RbKSe (Pnma) was studied in the Bethe-Salpeter equation (on r2SCAN's bands), where its binding energy of the lowest singlet exciton by the Bethe-Salpeter equation equals 0.401 eV and its height of the first bright exciton above the lowest singlet equals 21 meV.

Within PBEsol, ZrCu2Be3 (P6/mmm) is found to have a phonon-limited resistivity at 300 K along the best direction of 10.38 μΩ cm, a ratio of the highest to the lowest resistivity by direction of 2.37, a phonon-limited resistivity at 77 K by Ziman's formula of 1.97 μΩ cm, a rise of the phonon-limited resistivity with temperature at 300 K of 0.409 % per K, a Drude lifetime of the electrons at 300 K of 12.8 fs and a plasma energy in PBEsol of 4.76 eV.

CuBe$_{4}$As$_{3}$ (Ibca) was studied in r2SCAN, where its net moment equals 0.00 μB/atom.

LiMg$_{2}$Ir (Fm$\bar{3}$m) was studied in r2SCAN, where its volume equals 15.7 Å³/atom.

Within r2SCAN, Li2BaSi (Pmmn) is found to have an energy of formation of -0.34 eV/atom.

CsSrF$_{3}$ (R$\bar{3}$) was studied in r2SCAN, where its energy of formation equals -3.62 eV/atom.

Within r2SCAN+rVV10, Sr$_{2}$YH$_{7}$ (Imm2) is found to have a mean electron mass of 0.88 m_e.

Na3PO4 (Pnma) was studied in r2SCAN, where its static permittivity equals 8.0.

KAsSe$_{2}$ (Ama2) was studied in r2SCAN+rVV10, where its density equals 3.38 g/cm³, its energy above competing phases equals 36 meV/atom and its cohesive energy equals 3.02 eV/atom.

Hg$_{2}$Mo$_{4}$Te$_{3}$Se$_{5}$ (Pm) was studied in r2SCAN+rVV10 (remark: without LO-TO splitting), where its top optical phonon equals 335 cm-1.

SrRe$_{2}$O$_{8}$ (P2$_{1}$/c) was studied in r2SCAN (remark: without LO-TO splitting), where its top optical phonon equals 1029 cm-1.

Within r2SCAN, Ni$_{4}$BeB$_{4}$ (C2/m) is found to have a bulk modulus of 255 GPa.

Within r2SCAN, K2NiF4-type Sr$_{2}$SnO$_{4}$ (I4/mmm) is found to have a density-of-states mass of the electrons of 0.37 mₑ, an electron mass in the lightest direction of 0.36 mₑ, an electron mass in the heaviest direction of 0.42 mₑ, an electrons' distance to the next band at their edge of 1.89 eV, a density-of-states mass of the holes of 3.29 mₑ and a hole mass in the lightest direction of 0.96 mₑ.

Within r2SCAN+rVV10, Y$_{3}$ThC$_{4}$Cl$_{4}$ (Cm) is found to have a net moment of 0.00 μB/atom.

Within optB86b-vdW, LaInS$_{2}$ (R$\bar{3}$m) is found to have a net moment of 0.00 μB/atom.

Within r2SCAN+rVV10, Ir$_{4}$PtBe$_{7}$ (P4/mmm) is found to have a highest plasma frequency of any direction of 7.68 eV and a difference between the highest and the lowest plasma frequency of 4.63 eV.

Co$_{2}$NiBe$_{3}$ (P4/nmm) was studied in r2SCAN, where its calculated band gap equals 0.00 eV.

Within PBEsol, orthorhombic UFe2SiC (Cmcm, No. 63) is found to have a calculated band gap of 0.00 eV.

Tl$_{2}$ZnCl$_{4}$ (P2$_{1}$/c) was studied in HSE06, where its calculated least direct gap equals 5.01 eV.

Within r2SCAN, for the best-conducting or the mean polarisation, AgIBr (P-1) is found to have an energy of the lowest plasmon for the best-conducting or the mean polarisation of 2.98 eV.

Zr$_{2}$PtZn (Fm$\bar{3}$m) was studied in r2SCAN, where its width of the hyperbolic range of photon energy equals 0.00 eV, its chroma C* equals 12, its lightness L* equals 67, its redness a* equals 12, its yellowness b* equals 2 and its least plasma energy over polarisations equals 4.75 eV.

Within HSE06, RaPb$_{2}$F$_{6}$ (Immm) is found to have an electronic permittivity of 2.72, a lowest optical vibration of 8 cm⁻¹ and a top vibration frequency of 325 cm⁻¹.

Within r2SCAN, AgSnP$_{2}$Se$_{6}$ (C2) is found to have a least plasma energy over polarisations of 1.26 eV, a share of sunlight that a flat surface absorbs of 72 %, a plasmonic quality −ε1/ε2 at 633 nm of 0.00, a reflectance at 633 nm of 33 %, a transmittance of daylight through a film 10 nm thick of 47 % and a contrast of the reflectance between polarisations at 633 nm of 9 points.

Within HSE06, Ca$_{3}$Cu$_{2}$(CN$_{2}$)N$_{2}$ (P$\bar{4}$m2) is found to have a calculated least direct gap of 1.61 eV.